Relaxed structures from a DFT study of Si on Hf's site near the interface of monoclinic HfO2(001) on amorphous SiO2

They can include metastable forms and reference structures, such as a clean host or a free molecule. Learned potentials proposed many of the starting structures, and made any amorphous part.

A periodic cell (Hf49O178Si40), relaxed in HSE06:
267
Lattice="11.4649 0 0 0.1224 11.5557 0 0 0 26.6217" pbc="T T T"
O 10.499 1.834 0.134
O 0.531 4.089 0.08
O 2.873 8.662 0.091
O 7.935 8.815 0.105
O 3.453 11.341 0.107
O 6.159 4.168 0.348
O 1.2 6.743 0.251
O 2.784 2.314 0.526
O 9.607 5.306 0.517
O 0.578 9.306 0.526
O 7.453 0.26 0.634
O 5.46 7.03 0.745
Hf 5.69 11.398 0.656
Hf 3.552 6.794 0.925
Hf 9.986 9.016 0.985
Hf 0.782 2.238 1.249
Hf 7.755 4.494 1.293
Hf 9.114 0.797 1.432
Hf 4.71 3.204 1.407
Hf 0.107 5.593 1.608
Hf 2.386 10.103 1.565
Hf 6.803 8.006 1.691
O 1.179 0.321 1.8
O 3.599 4.93 1.778
O 8.298 2.688 1.855
O 5.826 9.742 1.894
O 10.607 7.357 2.033
O 5.442 1.458 2.383
O 10.105 10.696 2.42
O 7.719 6.179 2.494
O 0.874 3.783 2.566
O 3.249 8.349 2.571
O 8.592 8.678 2.736
O 10.803 1.749 2.765
O 3.817 10.959 2.813
O 6.282 4.024 2.865
O 1.614 6.258 2.889
O 3.501 2.86 3.223
O 10.273 5.112 3.234
O 8.117 0.561 3.306
O 1.212 9.737 3.277
O 5.852 7.584 3.498
Hf 0.179 0 3.676
Hf 7.119 2.292 3.718
Hf 2.59 4.623 3.723
Hf 9.461 6.974 3.734
Hf 4.802 9.352 3.76
Hf 3.94 1.064 4.037
Hf 8.627 10.305 4.125
Hf 10.819 3.361 4.182
Hf 6.279 5.699 4.206
Hf 1.732 7.942 4.152
O 1.901 0.791 4.429
O 4.283 5.396 4.517
O 6.614 10.039 4.483
O 8.819 3.038 4.558
O 11.188 7.551 4.609
O 5.825 1.326 5.064
O 1.261 3.661 5.117
O 10.499 10.567 5.075
O 8.179 5.945 5.156
O 3.602 8.27 5.165
O 11.113 1.481 5.369
O 6.569 3.792 5.426
O 8.912 8.396 5.391
O 4.343 10.74 5.365
O 2.037 6.098 5.492
O 3.553 2.079 5.886
O 1.317 9.014 5.919
O 10.456 4.411 5.984
O 8.229 11.312 5.951
O 5.914 6.599 6.078
Hf 1.559 1.748 6.289
Hf 6.236 10.974 6.325
Hf 8.437 4.066 6.395
Hf 3.898 6.361 6.421
Hf 10.809 8.644 6.364
Hf 5.268 2.763 6.737
Hf 3.067 9.687 6.739
Hf 9.835 0.442 6.757
Hf 0.719 5.086 6.827
Hf 7.663 7.353 6.828
O 6.649 9.121 7.113
O 2.119 11.484 7.084
O 8.919 2.268 7.203
O 4.3 4.534 7.178
O 11.311 6.898 7.301
O 6.154 1.065 7.709
O 1.575 3.357 7.72
O 10.814 10.294 7.682
O 8.517 5.653 7.835
O 3.932 7.992 7.765
O 0.046 1.272 7.966
O 6.937 3.634 8.042
O 9.305 8.201 8.03
O 4.735 10.541 7.956
O 2.417 5.9 8.169
O 4.177 2.418 8.515
O 1.925 9.325 8.482
O 8.768 0.119 8.558
O 11.085 4.724 8.649
O 6.612 7.044 8.714
Hf 5.622 8.817 8.949
Hf 1.046 11.142 8.919
Hf 7.808 1.887 8.981
Hf 3.263 4.176 9.022
Hf 10.191 6.554 9.114
Hf 4.64 0.62 9.333
Hf 0.058 2.873 9.327
Hf 2.385 7.639 9.429
Hf 9.349 9.841 9.39
Hf 7.024 5.198 9.5
O 2.657 0.25 9.741
O 7.338 9.599 9.703
O 9.567 2.462 9.906
O 4.947 4.973 9.885
O 0.493 7.121 9.99
O 11.24 10.157 10.245
O 1.899 3.165 10.297
O 6.464 0.883 10.363
O 4.306 7.683 10.377
O 8.902 5.44 10.508
O 5.083 10.208 10.529
O 0.43 1.005 10.583
O 7.254 3.329 10.59
O 9.651 7.991 10.67
O 4.188 1.778 11.031
O 2.558 5.354 11.016
O 2.099 8.871 11.068
O 8.956 10.974 11.145
O 11.307 3.781 11.227
O 6.614 6.134 11.512
Hf 2.29 1.234 11.601
Hf 9.144 3.589 11.631
Hf 7.037 10.489 11.612
Si 1.39 4.277 11.702
Hf 4.636 5.998 11.658
Hf 0.154 8.327 11.77
Hf 10.604 0.004 11.88
Hf 3.835 9.475 11.936
Hf 5.917 2.204 12.01
Hf 8.398 7.041 12.276
O 7.535 8.754 12.293
O 3.021 11.153 12.369
O 4.856 4.01 12.577
O 2.343 3.199 12.711
O 9.612 1.68 12.818
O 10.993 9.883 12.778
O 7.238 0.641 12.903
O 0.778 5.049 13.04
O 10.456 7.005 12.97
O 4.072 7.692 13.007
O 7.564 3.08 13.071
O 1.457 7.497 13.094
O 5.479 10.366 13.11
O 0.702 0.712 13.194
O 9.574 4.737 13.161
O 4.852 1.403 13.533
Si 3.558 3.917 13.57
Si 8.217 1.71 13.669
O 3.313 5.533 13.681
Si 10.856 5.563 13.685
Si 2.773 7.079 13.832
O 8.079 6.874 14.234
Si 5.214 11.522 14.24
O 1.667 9.945 14.398
Si 0.892 11.391 14.553
O 3.712 3.304 15.013
O 3.997 10.963 15.124
O 10.872 11.081 15.175
O 8.175 1.704 15.289
O 10.978 5.38 15.307
O 6.212 0.134 15.399
O 2.616 7.613 15.353
O 9.12 9.008 15.409
Si 8.369 7.571 15.638
O 1.641 0.584 15.718
Si 1.718 8.933 15.678
O 0.17 8.678 16.026
Si 10.412 9.752 16.006
Si 6.853 1.352 16.219
O 5.9 2.68 16.348
Si 2.99 11.248 16.329
Si 4.526 3.545 16.394
O 6.996 7.8 16.435
O 4.693 5.151 16.534
O 9.244 6.669 16.679
Si 10.546 5.748 16.845
O 2.429 9.807 16.851
O 3.589 0.47 17.532
O 0.317 6.55 17.5
O 4.721 7.688 17.533
O 10.101 10.216 17.506
O 3.53 3.086 17.568
O 7.178 0.812 17.71
Si 6.224 8.287 17.742
Si 4.291 6.138 17.769
O 6.433 9.874 17.85
O 10.254 4.58 17.992
O 2.746 6.05 18.158
Si 3.156 1.765 18.4
O 1.582 1.668 18.696
Si 7.049 11.095 18.71
Si 1.296 6.365 18.758
O 5.152 5.56 19.006
Si 10.056 10.573 19.064
O 6.728 7.663 19.165
O 10.802 0.343 19.344
O 8.479 10.763 19.42
Si 10.795 4.34 19.541
O 1.324 7.7 19.644
O 4.035 1.797 19.737
O 0.731 5.149 19.66
Si 0.427 1.431 19.804
O 5.919 11.361 19.834
O 11.069 2.802 19.914
Si 6.18 6.359 19.942
O 10.751 9.389 19.932
O 7.395 5.38 20.27
Si 0.728 8.907 20.503
O 1.835 10.099 20.463
Si 4.847 0.783 20.689
O 9.81 4.83 20.742
O 1.176 0.969 21.186
O 5.389 6.719 21.321
O 5.908 1.646 21.54
Si 8.384 4.972 21.468
O 3.807 11.553 21.541
Si 2.208 11.222 21.579
O 5.253 4.124 21.961
O 7.801 3.573 22.12
O 0.545 8.477 22.06
Si 6.305 2.962 22.366
Si 5.045 5.646 22.48
O 8.366 6.175 22.59
O 1.734 10.597 23.023
O 3.572 5.773 23.076
Si 0.755 9.331 23.415
O 6.054 5.86 23.723
O 6.098 2.469 23.909
Si 7.457 6.605 23.886
O 10.793 9.826 23.966
O 7.173 8.163 24.203
O 10.135 0.706 24.36
O 11.233 2.993 24.447
O 1.75 4.63 24.388
Si 3.254 5.162 24.549
O 8.293 10.409 24.506
O 3.548 1.452 24.605
O 1.327 8.4 24.608
O 10.771 5.52 24.779
Si 9.816 10.768 24.818
Si 4.842 2.435 24.907
O 4.2 3.903 24.946
Si 0.362 4.355 25.089
Si 11.096 1.618 25.233
O 8.193 6.014 25.203
Si 7.292 9.387 25.277
O 1.137 1.089 25.692
O 3.457 6.233 25.682
O 5.96 10.173 25.707
Si 9.694 6.209 25.761
Si 2.774 1.114 25.992
O 10.15 7.712 26.029
Si 1.375 8.218 26.206
O 5.227 1.835 26.383
O 9.969 10.759 26.437

A periodic cell (Hf49O178Si40, charge -1, net moment 1 μB), relaxed in HSE06:
267
Lattice="11.4649 0 0 0.1224 11.5557 0 0 0 26.6217" pbc="T T T"
O 10.503 1.824 0.117
O 0.523 4.079 0.061
O 2.871 8.646 0.091
O 7.934 8.822 0.102
O 3.458 11.326 0.095
O 1.179 6.731 0.206
O 6.171 4.157 0.324
O 2.781 2.301 0.516
O 9.613 5.297 0.506
O 0.581 9.301 0.518
O 7.456 0.253 0.626
Hf 5.688 11.402 0.694
O 5.446 7.021 0.759
Hf 3.538 6.782 0.949
Hf 9.991 9.008 0.981
Hf 0.785 2.227 1.238
Hf 7.765 4.479 1.277
Hf 9.121 0.785 1.425
Hf 4.734 3.195 1.408
Hf 0.121 5.584 1.592
Hf 2.403 10.097 1.563
Hf 6.814 7.986 1.689
O 1.193 0.311 1.782
O 8.318 2.678 1.832
O 3.616 4.902 1.752
O 5.853 9.728 1.89
O 10.618 7.345 2.005
O 5.468 1.44 2.368
O 10.124 10.683 2.404
O 0.901 3.775 2.544
O 7.738 6.163 2.477
O 3.281 8.35 2.566
O 10.821 1.738 2.749
O 8.611 8.664 2.721
O 6.302 4.006 2.842
O 1.67 6.266 2.813
O 3.855 10.957 2.783
O 3.543 2.853 3.225
O 10.312 5.107 3.225
O 8.142 0.552 3.293
O 1.245 9.735 3.273
O 5.885 7.579 3.498
Hf 7.145 2.284 3.715
Hf 2.613 4.618 3.701
Hf 9.485 6.965 3.726
Hf 0.33 11.551 3.672
Hf 4.833 9.347 3.758
Hf 3.967 1.051 4.041
Hf 1.764 7.926 4.141
Hf 8.661 10.293 4.119
Hf 10.851 3.347 4.175
Hf 6.314 5.684 4.201
O 1.932 0.788 4.404
O 8.851 3.023 4.529
O 4.317 5.386 4.477
O 6.648 10.034 4.46
O 11.221 7.55 4.569
O 5.86 1.314 5.048
O 1.3 3.639 5.087
O 8.22 5.929 5.133
O 10.54 10.553 5.056
O 3.637 8.252 5.159
O 11.149 1.464 5.349
O 4.375 10.725 5.346
O 6.605 3.78 5.402
O 2.06 6.071 5.4
O 8.952 8.385 5.371
O 3.592 2.046 5.892
O 1.355 8.965 5.918
O 8.272 11.3 5.932
O 10.492 4.367 5.973
O 5.953 6.585 6.057
Hf 1.593 1.734 6.291
Hf 6.271 10.968 6.308
Hf 8.478 4.04 6.381
Hf 3.92 6.35 6.386
Hf 10.845 8.614 6.357
Hf 9.884 0.423 6.747
Hf 5.301 2.762 6.747
Hf 0.773 5.061 6.801
Hf 7.7 7.339 6.817
Hf 3.1 9.651 6.76
O 2.138 11.446 7.041
O 4.349 4.535 7.143
O 6.715 9.124 7.084
O 8.963 2.232 7.17
O 11.304 6.844 7.241
O 6.2 1.044 7.689
O 1.623 3.345 7.676
O 10.866 10.271 7.66
O 8.579 5.636 7.793
O 4.005 7.944 7.77
O 4.781 10.528 7.929
O 0.1 1.269 7.957
O 7.018 3.606 8.011
O 2.418 5.904 8.005
O 9.354 8.186 8.025
O 8.815 0.086 8.541
O 4.261 2.441 8.523
O 2.011 9.304 8.491
O 11.172 4.698 8.678
O 6.686 7.044 8.68
Hf 5.688 8.833 8.935
Hf 1.101 11.091 8.894
Hf 7.867 1.868 8.967
Hf 3.297 4.23 9.021
Hf 10.249 6.511 9.099
Hf 4.689 0.622 9.309
Hf 0.153 2.846 9.355
Hf 9.396 9.818 9.376
Hf 7.122 5.189 9.464
Hf 2.505 7.519 9.467
O 2.702 0.259 9.678
O 7.397 9.568 9.712
O 5.132 4.881 9.825
O 9.604 2.442 9.886
O 0.533 7.137 9.927
O 1.985 3.135 10.218
O 11.275 10.117 10.225
O 6.521 0.885 10.35
O 4.501 7.821 10.391
O 9.01 5.361 10.453
O 2.96 5.738 10.549
O 5.148 10.279 10.511
O 0.465 0.954 10.55
O 7.298 3.297 10.586
O 9.684 7.934 10.695
O 4.223 1.75 11.019
O 2.152 8.807 11.075
O 8.989 10.956 11.134
O 11.244 3.518 11.418
O 6.732 6.13 11.442
Hf 2.313 1.253 11.532
Hf 4.708 6.016 11.525
Hf 9.112 3.539 11.636
Hf 7.07 10.468 11.608
Hf 0.181 8.273 11.733
Hf 3.886 9.474 11.893
Hf 10.762 11.531 11.858
Hf 5.935 2.185 11.98
Si 1.075 4.242 12.12
Hf 8.428 7.027 12.297
O 7.565 8.748 12.328
O 3.027 11.148 12.296
O 4.842 3.993 12.508
O 11.04 9.848 12.744
O 9.606 1.631 12.839
O 2.286 3.158 12.778
O 7.24 0.58 12.917
O 1.431 7.305 12.986
O 4.064 7.67 12.977
O 7.55 3.018 13.092
O 9.35 4.847 13.118
O 10.457 7.002 13.053
O 5.483 10.337 13.112
O 0.714 0.704 13.168
O 4.868 1.388 13.521
Si 3.571 3.894 13.521
O 0.487 4.774 13.545
O 3.244 5.48 13.609
Si 8.212 1.648 13.678
Si 2.764 7.031 13.753
Si 10.584 5.572 13.87
Si 5.211 11.505 14.223
O 8.126 6.913 14.31
O 1.661 9.911 14.348
Si 0.893 11.365 14.505
O 3.773 3.316 14.977
O 3.986 10.95 15.109
O 10.867 11.074 15.128
O 8.169 1.659 15.303
O 2.558 7.566 15.275
O 6.185 0.114 15.413
O 10.541 5.399 15.482
O 9.046 9.101 15.484
Si 1.686 8.892 15.619
O 1.622 0.538 15.7
Si 8.291 7.664 15.701
O 0.129 8.659 15.968
Si 10.407 9.777 15.998
Si 6.841 1.325 16.224
Si 2.965 11.198 16.306
O 5.905 2.663 16.377
Si 4.525 3.522 16.386
O 6.846 7.881 16.373
O 4.682 5.124 16.587
O 2.406 9.746 16.803
O 9.09 6.876 16.907
Si 10.323 5.85 17.019
O 3.522 0.405 17.547
O 3.491 3.028 17.517
O 10.201 10.276 17.508
O 0.206 6.564 17.552
O 4.631 7.663 17.574
O 7.162 0.785 17.719
Si 6.129 8.289 17.739
Si 4.228 6.105 17.804
O 6.333 9.872 17.895
O 2.666 6 18.135
O 10.068 4.681 18.162
Si 3.109 1.729 18.377
O 1.536 1.672 18.702
Si 7.021 11.076 18.72
Si 1.24 6.369 18.765
O 5.073 5.554 19.069
O 6.687 7.633 19.129
Si 10.057 10.578 19.067
O 10.747 0.368 19.417
O 8.464 10.705 19.384
Si 10.735 4.377 19.64
O 1.339 7.716 19.633
O 4.005 1.778 19.706
O 0.677 5.178 19.704
Si 0.394 1.455 19.829
O 11.039 2.83 19.943
O 10.752 9.389 19.929
O 5.93 11.373 19.874
Si 6.148 6.356 19.955
O 7.382 5.393 20.287
Si 0.733 8.918 20.495
O 1.823 10.126 20.456
Si 4.826 0.798 20.685
O 9.8 4.845 20.881
O 1.165 0.996 21.201
O 5.392 6.745 21.347
O 3.669 0.015 21.546
O 5.867 1.69 21.528
Si 8.339 5 21.521
Si 2.192 11.243 21.583
O 5.222 4.157 21.975
O 0.559 8.479 22.05
O 7.761 3.596 22.155
Si 6.265 2.986 22.38
Si 5.02 5.677 22.503
O 8.307 6.211 22.622
O 1.718 10.609 23.019
O 3.542 5.805 23.084
Si 0.748 9.333 23.408
O 6.012 5.874 23.762
O 6.073 2.471 23.911
Si 7.411 6.627 23.929
O 10.775 9.814 23.94
O 7.127 8.182 24.225
O 10.138 0.695 24.343
O 11.243 2.976 24.428
O 1.723 4.659 24.373
O 8.284 10.412 24.499
O 3.538 1.442 24.598
Si 3.23 5.174 24.554
O 1.331 8.413 24.598
O 10.727 5.495 24.757
Si 9.81 10.76 24.806
Si 4.819 2.435 24.911
O 4.167 3.9 24.924
Si 0.342 4.35 25.075
Si 11.101 1.604 25.221
O 8.163 6.029 25.231
Si 7.276 9.41 25.294
O 1.138 1.067 25.674
O 3.453 6.229 25.694
O 5.949 10.197 25.716
Si 9.682 6.208 25.758
Si 2.772 1.098 25.989
O 10.141 7.711 26.006
Si 1.374 8.214 26.198
O 5.216 1.836 26.38
O 9.974 10.749 26.42

A periodic cell (Hf49O178Si40, charge -2), relaxed in HSE06:
267
Lattice="11.4649 0 0 0.1224 11.5557 0 0 0 26.6217" pbc="T T T"
O 0.519 4.079 0.049
O 10.505 1.82 0.105
O 2.867 8.646 0.087
O 7.933 8.827 0.1
O 3.461 11.325 0.086
O 1.168 6.73 0.188
O 6.177 4.16 0.312
O 2.776 2.3 0.505
O 9.616 5.297 0.5
O 0.579 9.301 0.514
O 7.456 0.252 0.62
Hf 5.685 11.406 0.711
O 5.439 7.026 0.758
Hf 3.532 6.785 0.959
Hf 9.989 9.009 0.982
Hf 0.785 2.226 1.232
Hf 7.768 4.478 1.273
Hf 9.121 0.783 1.422
Hf 4.743 3.198 1.409
Hf 0.123 5.584 1.587
Hf 2.406 10.099 1.563
O 3.621 4.898 1.736
Hf 6.815 7.98 1.691
O 1.195 0.311 1.769
O 8.323 2.676 1.818
O 5.863 9.728 1.886
O 10.616 7.343 1.992
O 5.475 1.436 2.358
O 10.128 10.68 2.391
O 0.905 3.776 2.528
O 7.74 6.16 2.469
O 3.288 8.354 2.558
O 10.822 1.736 2.737
O 8.614 8.661 2.716
O 6.305 4.001 2.831
O 1.686 6.272 2.786
O 3.867 10.96 2.768
O 3.555 2.856 3.217
O 10.321 5.109 3.217
O 8.147 0.55 3.284
O 1.255 9.74 3.27
O 5.889 7.579 3.492
Hf 0.213 0 3.672
Hf 7.151 2.284 3.715
Hf 2.617 4.62 3.694
Hf 9.49 6.967 3.728
Hf 4.84 9.349 3.76
Hf 3.971 1.052 4.043
Hf 1.77 7.926 4.142
Hf 8.666 10.291 4.122
Hf 10.855 3.345 4.171
Hf 6.32 5.681 4.203
O 1.938 0.792 4.386
O 8.855 3.023 4.513
O 4.324 5.385 4.461
O 6.655 10.03 4.454
O 11.227 7.556 4.551
O 5.869 1.315 5.038
O 10.549 10.555 5.045
O 1.304 3.641 5.06
O 8.229 5.93 5.121
O 3.645 8.258 5.15
O 11.155 1.464 5.337
O 4.384 10.731 5.337
O 6.615 3.782 5.389
O 2.067 6.073 5.37
O 8.961 8.385 5.365
O 3.598 2.042 5.882
O 1.363 8.951 5.919
O 8.281 11.295 5.923
O 10.495 4.356 5.959
O 5.958 6.585 6.046
Hf 1.595 1.738 6.292
Hf 6.28 10.962 6.314
Hf 8.484 4.031 6.382
Hf 3.921 6.349 6.381
Hf 10.85 8.61 6.362
Hf 5.312 2.756 6.746
Hf 9.894 0.418 6.754
Hf 0.778 5.061 6.789
Hf 7.706 7.334 6.824
Hf 3.107 9.659 6.764
O 2.136 11.448 7.019
O 4.361 4.534 7.125
O 6.73 9.123 7.081
O 8.961 2.219 7.151
O 11.289 6.833 7.213
O 1.631 3.353 7.631
O 6.209 1.032 7.676
O 10.873 10.262 7.65
O 8.582 5.627 7.778
O 4.014 7.939 7.758
O 4.791 10.519 7.922
O 0.104 1.271 7.954
O 7.025 3.596 7.998
O 2.416 5.907 7.965
O 9.358 8.178 8.03
O 8.814 0.068 8.533
O 4.291 2.44 8.51
O 2.043 9.327 8.494
O 11.189 4.698 8.659
O 6.688 7.037 8.668
Hf 5.694 8.831 8.944
Hf 1.117 11.107 8.906
Hf 7.863 1.856 8.968
Hf 3.303 4.221 9.005
Hf 10.258 6.498 9.104
Hf 4.683 0.619 9.322
Hf 0.157 2.85 9.377
Hf 9.408 9.813 9.384
Hf 7.128 5.178 9.466
Hf 2.515 7.52 9.451
O 2.713 0.263 9.658
O 7.405 9.547 9.723
O 5.154 4.849 9.826
O 9.595 2.42 9.858
O 0.534 7.198 9.86
O 2.035 3.043 10.113
O 11.28 10.126 10.212
O 6.535 0.88 10.351
O 9.016 5.339 10.43
O 4.518 7.841 10.389
O 3.012 5.761 10.47
O 5.156 10.288 10.514
O 0.467 0.955 10.56
O 7.305 3.288 10.579
O 9.691 7.898 10.719
O 4.238 1.744 11.018
O 2.152 8.762 11.092
O 8.999 10.934 11.14
O 11.205 3.495 11.411
O 6.737 6.136 11.429
Hf 4.711 6.012 11.517
Hf 2.296 1.347 11.557
Hf 9.13 3.516 11.63
Hf 7.074 10.454 11.619
Hf 0.196 8.204 11.758
Hf 3.868 9.502 11.891
Hf 10.784 11.502 11.861
Hf 5.934 2.199 11.975
Si 0.93 4.541 12.058
Hf 8.431 7.01 12.313
O 3.017 11.181 12.264
O 7.573 8.742 12.353
O 4.853 4.008 12.499
O 11.068 9.804 12.729
O 9.608 1.598 12.836
O 2.318 3.112 12.769
O 7.246 0.542 12.932
O 4.068 7.681 12.97
O 7.557 2.988 13.093
O 9.26 4.88 13.095
O 10.443 6.982 13.115
O 1.422 7.363 13.108
O 5.471 10.332 13.124
O 0.699 0.688 13.185
O 4.901 1.397 13.533
Si 3.542 3.882 13.485
O 0.36 4.667 13.624
O 3.248 5.486 13.598
Si 8.217 1.619 13.672
Si 2.795 7.037 13.779
Si 10.505 5.529 13.912
Si 5.22 11.512 14.225
O 8.101 6.908 14.342
O 1.685 9.922 14.37
Si 0.897 11.365 14.521
O 3.803 3.354 14.963
O 3.985 10.989 15.12
O 10.873 11.049 15.137
O 8.177 1.646 15.302
O 2.631 7.579 15.314
O 6.187 0.105 15.429
O 10.398 5.347 15.526
O 9.062 9.084 15.498
Si 1.72 8.888 15.626
O 1.607 0.543 15.728
Si 8.278 7.665 15.722
O 0.163 8.643 15.984
Si 10.43 9.75 16.004
Si 6.847 1.328 16.218
Si 2.962 11.21 16.317
O 5.917 2.669 16.381
Si 4.54 3.537 16.368
O 6.833 7.909 16.388
O 4.704 5.136 16.611
O 2.423 9.753 16.819
Si 10.264 5.834 17.05
O 9.06 6.899 16.963
O 3.504 3.039 17.504
O 0.184 6.514 17.538
O 10.216 10.245 17.518
O 3.508 0.412 17.571
O 4.623 7.671 17.607
O 7.17 0.795 17.721
Si 4.224 6.11 17.819
Si 6.12 8.302 17.757
O 6.319 9.884 17.922
O 2.658 5.998 18.141
O 10.015 4.683 18.215
Si 3.111 1.754 18.373
O 1.536 1.723 18.71
Si 7.024 11.094 18.722
Si 1.221 6.355 18.752
O 5.058 5.566 19.099
O 6.686 7.642 19.145
Si 10.06 10.583 19.064
O 10.756 0.379 19.39
O 8.469 10.72 19.383
O 1.303 7.712 19.609
O 4.003 1.803 19.709
Si 10.719 4.378 19.671
O 0.666 5.173 19.711
Si 0.392 1.466 19.824
O 5.94 11.401 19.882
O 11.022 2.83 19.974
Si 6.145 6.367 19.969
O 10.744 9.41 19.959
O 7.381 5.403 20.3
O 1.83 10.113 20.449
Si 0.728 8.915 20.491
Si 4.821 0.817 20.683
O 9.802 4.854 20.923
O 1.159 0.986 21.191
O 5.398 6.762 21.366
O 3.666 0.019 21.534
O 5.852 1.705 21.541
Si 8.332 5.012 21.54
Si 2.192 11.237 21.571
O 5.217 4.172 21.983
O 0.57 8.467 22.045
O 7.753 3.606 22.167
Si 6.256 3 22.39
Si 5.015 5.691 22.516
O 8.293 6.225 22.636
O 1.718 10.605 23.008
O 3.534 5.819 23.087
Si 0.748 9.331 23.401
O 6.002 5.879 23.779
O 6.072 2.485 23.92
Si 7.398 6.637 23.945
O 10.771 9.813 23.919
O 7.112 8.192 24.231
O 10.14 0.692 24.331
O 11.245 2.972 24.417
O 1.712 4.669 24.363
O 8.282 10.412 24.491
O 3.541 1.443 24.592
Si 3.219 5.182 24.557
O 1.33 8.418 24.594
O 10.712 5.489 24.746
Si 9.81 10.756 24.797
Si 4.814 2.442 24.916
O 4.154 3.903 24.916
Si 0.333 4.35 25.067
Si 11.103 1.599 25.212
O 8.155 6.036 25.241
Si 7.271 9.422 25.299
O 1.14 1.057 25.654
O 3.446 6.234 25.696
O 5.946 10.209 25.716
Si 9.681 6.212 25.756
Si 2.771 1.095 25.983
O 10.138 7.716 25.992
Si 1.371 8.216 26.195
O 5.213 1.842 26.38
O 9.978 10.744 26.407
